Task: estimate the HSE06-D3(BJ)//r2SCAN+rVV10 result for the reaction Cu* + Cl* + NMe3(g) → Cu vacancy + CuCl(NMe3)(g) at a top Cu atom (originally bonded to 3 Cl) on CuCl(110) surface (1.60 nm² supercell) (remark: not checked against measurements; the whole slab distorted, so it may not be the real surface).
Answer: total reaction energy per atom removed 1.08 eV

Task: estimate the r2SCAN+rVV10 result for the reaction Zr-O + HBr → Zr-Br + H-O of one molecule with one Zr-O bond in amorphous Zr2Al2O7 (at one 2.19 Å bond picked as typical, with the attacked Zr bonded to 7 O, and the leaving O to 1 Al and 3 Zr at angles of 101°, 105° and 114° to the bond, with the molecule beside it, before it reacts) (remark: a learned potential made the glass; other bonds change too).
Answer: partial charge of the attacked zirconium from Bader analysis 2.58 e, Bader charge on the leaving O atom -1.46 e, QTAIM charge of the molecule's Br atom -0.13 e and q_Bader(transferred H) 0.01 e